First-principles data

Within GW (G₀W₀@PBE), InNaS₂ [R3̄m, #166] is found to have a calculated Eg^dir of 2.983 eV.
Within MS2, CaCo₂O₄ [Fd3̄m, #227] is found to have a calculated Eg^dir of 2.327 eV.